* Ba2LaCu2TaO8 (P4/mmm): r2SCAN site magnetic moment (max.) 0.51 μB, μ_0M_s 0.00 T, energy change from FM to the most stable non-FM ordering -74 meV per magnetic atom
* Cu2Mn3TiS8 (R-3m): r2SCAN mass per unit volume 4.03 g/cc, energy relative to the most stable decomposition products 5 meV per atom, cohesive energy (E_coh) 4.20 eV/atom, DOS at E_F 0.39 per eV per atom
* YCu2Sn2 (P4/nmm), (102) surface: r2SCAN E_surf 0.85 J m-2
* LiScSeS (R3m): r2SCAN formation energy per atom -1.88 eV/atom
* CrPt5 (Cmmm), (010) surface: r2SCAN E_surf 1.84 J m-2
* corundum-type Mg4Ta2O9 (P-3c1): HSE06 BTE-calculated a-axis lattice thermal conductivity κ_L at T = 300 K at the HSE06 level 6.86 W/mK, HSE06 phonon thermal conductivity in the b direction at 300 K from Boltzmann transport theory 6.86 W/mK, c-axis κ_l at T = 300 K obtained by solving the BTE at the HSE06 level 7.85 W/mK, phonon mean free path at which the normalized cumulative κ_L reaches 0.5 (BTE with HSE06, T = 300 K) 57.0 nm, average isotopically pure lattice thermal conductivity at 300 K (BTE, HSE06) 7.23 W/mK, 4-phonon scattering normalised by total scattering for heat-transporting modes at 300 K (phonon Boltzmann equation, HSE06 hybrid DFT) 3.9 %
* chalcopyrite LiInTe2: Boltzmann equation in the hybrid HSE06 coherence fraction κ_C/κ_L at 300 K (HSE06, BTE) 1.18 %, ratio of maximum to minimum directional lattice thermal conductivity at 300 K from the Boltzmann transport equation with HSE06 1.42, smallest principal value of the HSE06 BTE lattice thermal conductivity tensor at 300 K 4.95 W/mK, phonon ⟨Γ/ω⟩ at 300 K (HSE06, BTE) 1.22 %, average lattice thermal conductivity at 300 K (HSE06) 5.64 W/mK
* Sr5Al6O14 (Cmc21), (110) surface: r2SCAN E_surf 1.20 J m-2
* Ba3Sn2 (P4/mbm), (211) surface: r2SCAN+rVV10 WF 2.69 eV
* SrMg2Au4 (I4/mmm), (110) surface: r2SCAN E_surf 0.84 J m-2
* Na3P (P63/mmc): strained cells' stresses (r2SCAN+rVV10) longitudinal modulus C_L as entered in AMSET 51 GPa
* NaSr3NbO6 (R-3c), (11-20) surface: r2SCAN+rVV10 ionization potential (IP) 3.84 eV
* Mg3ZnO4 (Pm-3m): G0W0 with the Bethe-Salpeter equation (from r2SCAN) G0W0-BSE energy of the first direct exciton 6.11 eV, calculated exciton binding energy E_b accounted for in the optical band gap 0.32 eV
* GeBr2F2 (C2/c): r2SCAN's bands fitted to HSE06's (with spin-orbit coupling) electronic band gap used (HSE06 hybrid functional, spin-orbit effects included) 4.74 eV
* Ba2ThS6 (P42/nmc): r2SCAN+rVV10 G 12 GPa, modulus of elasticity 34 GPa
* Sn2TeS2 (Ama2): r2SCAN+rVV10 K_0 28 GPa
* CaRh6B4 (P6/mmm): r2SCAN, at 300 K with vibrations mean atomic volume at T = 300 K (r²SCAN, lattice vibrations included) 13.93 A^3/atom
* CdAsP (Pna21): r2SCAN G 26 GPa, modulus of elasticity 68 GPa
* BiMg2MnO6 (P1): r2SCAN+U K_0 151 GPa
* Li2AgPS4 (Pmn21): a photodiode's simulation (drift-diffusion, with HSE06's gap and AMSET on r2SCAN's bands) photodiode cut-off frequency 0.93 GHz, bandwidth-efficiency product 0.93 GHz, saturation photocurrent density 39.6 A/cm², quantum efficiency η at λ = 193 nm 100 %
* monoclinic LiVO3: r2SCAN+U, of the electrons alone, at long wavelengths Δn 0.184, refractive index 1.910
* ScGaO3 (Pna21): HSE06 calculated band gap E_g 5.41 eV
* CaZnO2 (Pnma): r2SCAN mass per unit volume 4.80 g/cc, energy relative to the most stable decomposition products 34 meV per atom, cohesive energy (E_coh) 4.70 eV/atom
* fcc Sn: Meep, on r2SCAN+rVV10 dense L/S contrast of the mask 94.7 %, two-pitch best-focus delta of the mask 20.1 nm